o-hafnium oxide (space group Pca2$_1$), W incorporated on the Hf sublattice (WHf), charge -3, spin 1/2, about C1 symmetry, nucleus: Hf with 7 O at 2.05 to 2.25 Å, 3.62 Å from the atom with the most spin by PBEsol on HSE06 geometries (remark: hardly checked against measurements for such a metal; the electron may be partly the host's own; the isotropic part lacks core polarization) -> isotropic hyperfine coupling constant of ¹⁷⁷Hf 13.3 MHz, ¹⁷⁷Hf dipolar HFC A$_{dip}$ (A∥ = A$_{iso}$ + 2A_dip) 0.46 MHz